r2SCAN predicts that Na2TlInBr4 (space group No. 74) has an electron band mass of 0.51 m0. PBEsol predicts that Ca2HgO3 (space group No. 164) has an electron band mass of 0.35 m0. rVV10 predicts that CBr3F (space group Pnma) (at 4.5 GPa) (remark: doubtful) has an electron band mass of 1.04 m0. rSCAN predicts that ZrO2 (zirconium dioxide) (space group No. 137) (+2.25% shear deformation between [100] and [001]) has an electron band mass of 0.83 m0.